Crystal & Space group & System & Theory & Remark & Result \\
\hline
tetragonal Ir$_{3}$InAl$_{2}$ & P4/mmm & neutral interstitial N, 24-atom cell & HSE & - & DOS within ~0.4 eV of E$_{F}$ 0.204 states/eV per atom \\
CoCuAl & P21/m & (100) surface, 15.4 Å film & DFT-LDA & - & electron work function 4.4 eV \\
orthorhombic La$_{2}$Au$_{4}$Zn$_{2}$AlGa & C222 & - & GGA-PBEsol & - & V/N 20 Å3/atom \\
orthorhombic PtPdAg$_{14}$ & Amm2 & neutral Pt-on-Ag antisite (site 2 of 7), 32-atom cell & r²SCAN+D3(BJ)-ATM & - & DOS within ~0.4 eV of E$_{F}$ 0.293 states/eV per atom \\
tetragonal TiIr$_{4}$Al$_{5}$ & P4/mmm & (110) surface plane, 8.3 Å film & mBEEF & - & DOS within ~0.2 eV of E$_{F}$ 0.496 states/eV per atom \\
tetragonal Mo$_{6}$PtAl & P$\bar{4}$m2 & neutral Pt vacancy, 32-atom cell & HSEsol & - & DOS within ~0.4 eV of E$_{F}$ 0.558 states/eV per atom \\
rhombohedral Mg$_{4}$CdTe$_{5}$ & R3m & (11$\bar{2}$0) surface plane, 6.8 Å film & HSE & - & ionisation energy 6.1 eV \\
tetragonal MoFe$_{4}$ & I4/m & (110) surface plane, 13.5 Å film & r²SCAN & doubtful & electron work function 3.9 eV \\